DFT results

Task: estimate the HSE06 ΔSCF on r²SCAN geometries result for an O atom (neighbours Zn at 2.00 Å (which has 4 O), Zn at 2.15 Å (3 O), In at 2.15 Å (5 O), In at 2.25 Å (5 O); 2.05 Å from the defect) at an O vacancy holding one H (charge -1; as H on metal; the missing O was bonded to 2 In and 1 Zn; nearest metals In at 2.0 Å, In at 2.1 Å, Zn at 2.7 Å, Zn at 3.5 Å and In at 3.6 Å) in low-density amorphous InGaZnO4 (5.53 g/cm³) (remark: not checked against measurements; a learned potential made the glass; it may ionize in a larger cell; metals trap two of the electrons, and in HSE06 such forms are almost never as stable as charge +1; without the cell's charged background, about 0.2 eV higher per unit of positive charge).
Answer: O 1s core-level binding energy shift relative to the O average in the defect-free film -1.02 eV